Calculated properties

According to r2SCAN+rVV10, a surface Ni atom (bonded to 6 Al and 4 Ni, and to 2 Si of the adsorbate; 0.1 Å above the adsorbate-free surface's top heavy atom) beside intact adsorbed Si2H6 on bare, unpassivated (110) NiAl (surface coverage 1.08 nm⁻²) (remark: partly dissociated, with a bond stretched by over 18%) has a shortest Ni-Al bond distance of 2.54 Å, a length of the longest nickel–aluminum bond of 2.59 Å, a Ni-Ni bond length (min) of 2.85 Å, a max. Ni-Ni bond distance of 2.98 Å and a Ni–Si bond length to the adsorbate of 2.28 Å.